DFT results

Compound  Space group  System  Method  Result
NdRh3C (neodymium rhodium carbide)  Pm-3m  (001) biaxial strain, ε = +1.5%  revPBE  energy relative to the unstrained cell 5.341 meV/atom; mean in-plane stress, positive in tension 3.657 GPa
NbSe$_{2}$  -  freestanding sheet, -0.75% biaxial strain in its plane  MACE-MPA-0 (machine-learned potential)  energy relative to the unstrained cell 1.114 meV/atom; mean in-plane stress, positive in tension -0.681 N/m
ordered ZnS$_{0.875}$Se$_{0.125}$  Pm, monoclinic  -1.5% uniaxial strain along [010]  PBE  energy relative to the unstrained cell 1.381 meV/atom; uniaxial stress, positive in tension -1.327 GPa
ordered In$_{0.75}$Ga$_{0.125}$Al$_{0.125}$N  P3m1, trigonal  +1.5% biaxial strain in the (0001) plane  MACE-MPA-0 (machine-learned potential)  energy relative to the unstrained cell 5.152 meV/atom; mean in-plane stress, positive in tension 3.645 GPa
ordered Ga$_{0.8}$Al$_{0.2}$As$_{0.6}$Sb$_{0.4}$  Cm, monoclinic  +1.6% biaxial strain in the (001) plane, other dimensions held  PBE  energy relative to the unstrained cell 4.890 meV/atom; mean in-plane stress, positive in tension 1.932 GPa
hcp Cu  -  +2.25% biaxial strain in the (10-10) plane  MEAM (force field)  energy relative to the unstrained cell 7.992 meV/atom; mean in-plane stress, positive in tension 4.665 GPa
WSnO$_{4}$  Pnna, orthorhombic  +2.4% biaxial strain in the (010) plane  r²SCAN  energy relative to the unstrained cell 6.436 meV/atom; mean in-plane stress, positive in tension 3.220 GPa
InAl2GaSe6  -  sheet, +1.2% biaxial strain in its plane  PET-OMat-S (machine-learned potential)  energy relative to the unstrained cell 2.379 meV/atom; mean in-plane stress, positive in tension 1.101 N/m
Na$_{2}$Te  Fm$\bar{3}$m, cubic  +2.4% uniaxial strain along [111]  PBE  energy relative to the unstrained cell 1.676 meV/atom; uniaxial stress, positive in tension 0.677 GPa
TaWMoN$_{3}$  P3m1, trigonal  +2% biaxial strain in the (0001) plane  PET-MAD-S 1.6 (machine-learned potential)  energy relative to the unstrained cell 14.39 meV/atom; mean in-plane stress, positive in tension 11.04 GPa
spinel LiZnNbO$_{4}$  -  -1% biaxial strain in the (100) plane  SevenNet-0 (machine-learned potential)  energy relative to the unstrained cell 1.249 meV/atom; mean in-plane stress, positive in tension -1.738 GPa
CuPt-ordered InP$_{0.5}$As$_{0.5}$  -  +3% biaxial strain in the (10-10) plane, other dimensions held  PET-OMAD-S (machine-learned potential)  energy relative to the unstrained cell 19.42 meV/atom; mean in-plane stress, positive in tension 3.631 GPa
ordered W$_{0.5}$Mo$_{0.5}$  Pmm2, orthorhombic  -1.2% uniaxial strain along [010]  EAM (force field)  energy relative to the unstrained cell 2.553 meV/atom; uniaxial stress, positive in tension -4.285 GPa
SnZrO3  R3m  -0.5% biaxial strain in the (0001) plane  r²SCAN  energy relative to the unstrained cell 0.660 meV/atom; mean in-plane stress, positive in tension -1.432 GPa
ordered Ta$_{0.5}$Nb$_{0.5}$WS$_{4}$  P1, triclinic  -1% biaxial strain in the (100) plane  r2SCAN+D3(BJ)  energy relative to the unstrained cell 3.640 meV/atom; mean in-plane stress, positive in tension -3.054 GPa
Cd$_{2}$Zn$_{4}$S$_{3}$Te$_{3}$  Cm, monoclinic  +1% biaxial strain in the (001) plane  MACE-MPA-0 (machine-learned potential)  energy relative to the unstrained cell 1.030 meV/atom; mean in-plane stress, positive in tension 0.617 GPa